Calculated properties

We ran HSE06 on r²SCAN geometries on an O atom (bonded to 2 In and 2 Ga; to 2 In and 1 Ga without the defect; 3.18 Å from the defect) at interstitial H (charge -1; as a hydroxyl; nearest metals Ga at 2.4 Å, Zn at 2.8 Å, In at 2.9 Å, Ga at 3.0 Å and Ga at 3.2 Å) in low-density amorphous InGaZnO4 (5.24 g/cm³) (remark: such values missed their lab check; a learned potential made the glass; it may ionize in a larger cell; metals trap two of the electrons, and in HSE06 such forms are almost never as stable as charge +1; includes a lasting rearrangement of the glass) and found that its C_Q(¹⁷O) is 3.20 MHz.
We ran transition-state theory on r²SCAN+rVV10 on tetrakis(ethylmethylamido)hafnium adsorbed on a full inhibitor layer of acetic acid (bound by AcOH + OH* → C2H3O2* + H2O; 3.4 per nm²) on a-SiO2 with a surface OH coverage of 4.1 per nm² (1.45 nm² cell, gas at 10 Pa) (remark: not checked against measurements; one patch of a glass that a learned potential made; the slab has a lower form; with estimated vibrations) and found that its log10(θ) at adsorption-desorption equilibrium for the intact molecule, 250 °C, reactions ignored is -12.1.
When ruthenium diffusing by the vacancy mechanism in nickel monoaluminide [#221] (on Ni's site, paired with a vacancy of Ni, rich limits set by the pure elements or spontaneous vacancies, ignoring other compounds) is calculated with optB86b-vdW on r²SCAN geometries (remark: the same calculation in r2SCAN missed its lab check; diffusion in real samples may be far faster), the activation energy of diffusion with equilibrium vacancies, Ni-rich is 4.32 eV and the activation energy of diffusion with equilibrium vacancies, Al-rich is 3.26 eV.
When the nitrogen-vacancy pair (N_O–V_O) in rutile germania (charge +2, spin 1/2, about C2v symmetry, nucleus: O with 3 Ge at 1.88 to 1.92 Å, 2.58 Å from the atom with the most spin, mean of 4 alike) is calculated with r²SCAN on HSE06 geometries, the ¹⁷O C_Q is 7.46 MHz and the spin-up minus spin-down electron count in the atom's Voronoi cell is 0.026 electrons.
We ran r2SCAN on an O atom (bonded to 3 In and 1 Ga; 3.51 Å from the defect) at interstitial H (charge +1; as a hydroxyl; nearest metals Ga at 2.5 Å, Ga at 2.6 Å, In at 2.7 Å, In at 2.8 Å and In at 2.9 Å) in amorphous ternary oxide containing indium and gallium in a mole ratio of 2 to 1 (remark: not checked against measurements; a learned potential made the glass; without the cell's charged background, about 0.2 eV higher per unit of positive charge; with the core hole its sign may differ) and found that its initial-state chemical shift of the O 1s binding energy from its mean in the defect-free film is 0.27 eV and its O 1s binding energy shift in the initial-state approximation, relative to the same atom without the defect is 0.20 eV.
We ran HSE06-D3(BJ)//r²SCAN+rVV10 on the ligand transfer F* + AlCl(CH3)2 → Cl* + AlF(CH3)2, which hands Cl to a top Zr atom (originally bonded to 5 F and 3 O) on fluorinated m-ZrO2(-111), F areal density 18.0 × 10¹⁴ cm⁻² (1.33 nm² cell) (remark: not checked against measurements; the starting site has a lower form; the surface is metastable, as it has a lower form) and found that its ΔE_ads before reaction (negative if bound) is -1.60 eV, its reaction energy with products still adsorbed, relative to the separated reactants is -1.46 eV and its reaction energy from the separated reactants to the separated products, in the surface's lowest form found is 0.13 eV.
We ran RPBE-D3//r²SCAN+rVV10 on tBuNH2 adsorbed on amorphous HfO2 with 6.7 OH per nm² (coverage 0.84 per nm², intact) (remark: not checked against measurements; one small patch, and a learned potential made the glass) and found that its adsorption energy E_ads (negative = exothermic) is -1.26 eV.
When dissociative electron ionisation of an isolated SnF2I molecule into SnF2⁺, atomic iodine and 2 outgoing electrons is calculated with PBE0-D3(BJ)//ωB97X-D3(BJ) (remark: not checked against measurements), the thermodynamic threshold (T = 0 K) is 11.62 eV.